Calculated properties

- Ca3GaSb3 (Cmce): r²SCAN+rVV10 DOS-weighted average of E − E_VBM over occupied Sb 5p states -1.95 eV
- BiCeNSe2 (P4/nmm): r²SCAN with spin–orbit coupling spin splitting ΔE_VB 0.00 meV, valence-band spin-splitting constant 0.00 eV Å, conduction-electron spin splitting 0.00 meV, conduction band spin splitting parameter α_c 0.00 eV Å